DFT results

Formula & Symmetry & System & Functional & Remark & Theoretical band gap [eV] & measured \\
\hline
SbAsSSe$_{2}$ & C2/m, #12 & - & SCAN0 & - & 0.89 & - \\
AlB$_{4}$N$_{3}$P$_{2}$ & R3m, #160 & (0001)-plane biaxial strain: -3%, cell clamped out of plane & r2SCANh & - & 0.61 & - \\
Th$_{2}$NBiO & P3m1, #156 & - & r²SCAN & - & 0.00 & - \\
Hg$_{2}$OS & Cm, #8 & - & SCAN & - & 0.00 & - \\
CoB$_{2}$O$_{4}$ & C2/c, #15 & - & PBEsol+SOC & not the ground state; doubtful: the gap is so narrow that the bands may be crossed or inverted & 0.10 & - \\
PbMgS$_{2}$ & R-3m, #166 & - & HSE06 & - & 1.39 & - \\
Sr$_{4}$PBiO & I4mm, #107 & - & LDA & - & 1.01 & - \\
Zn$_{3}$STe$_{2}$ & Imm2, #44 & - & AM05 & - & 1.07 & - \\
Mg5CdTe3Se3 & Pmm2 & - & HISS & - & 0.74 & - \\
Y$_{2}$S & P4/nmm, #129 & - & PBEsol & - & 0.00 & - \\
InGaOSe$_{2}$ & Cc, #9 & - & HSE06 & - & 2.38 & - \\
Ba$_{2}$LaNbO$_{6}$ & C2/m, #12 & - & HSE06 & - & 4.58 & - \\
SrCaCuAl & Cm, #8 & - & HSE06 & - & 0.00 & - \\
CuPt-ordered Ga$_{0.5}$Al$_{0.5}$As & - & +1.5% equibiaxial strain in (0001) & HSE06 & - & 1.40 & - \\
RbLiCl2 & Cmcm & - & B3PW91 & - & 6.90 & - \\
NaInSnF$_{6}$ & P312, #149 & - & PBEsol & - & 2.78 & - \\
CaBe$_{2}$P$_{2}$ & P-3m1, #164 & - & HSEsol & - & 1.31 & - \\
Ruddlesden-Popper Ba2SnO4 & I4/mmm & +0.8% biaxial strain in the (001) plane & rev-vdW-DF2 & - & 2.59 & - \\
YNiHgGe$_{2}$ & I-4m2, #119 & +2.25% equibiaxial strain in (001) & WC & - & 0.00 & - \\
MgPbBr$_{4}$ & P2/m, #10 & - & M06-2X & - & 6.06 & - \\
HfSe$_{2}$ & R-3m, #166 & - & rVV10 & - & 0.36 & HfSe2 (P-3m1): band gap = 1.13 eV \\
Ti$_{3}$STe$_{5}$ & P3m1, #156 & constrained to the Hf$_{3}$STe$_{5}$ lattice & r2SCAN+rVV10 & - & 0.00 & - \\
A-type La$_{2}$O$_{3}$ & - & uniaxially strained by +3% along [11-20] & PBEsol+D3(BJ) & - & 3.67 & unstrained La2O3 (P-3m1): band gap = 5.4 eV \\
orthorhombic WO$_{3}$ & Pbcn, #60 & external pressure of 6 GPa & r2SCAN-L & - & 1.83 & WO3 (γ, monoclinic I) at ambient pressure: band gap = 2.6 eV (298 K) \\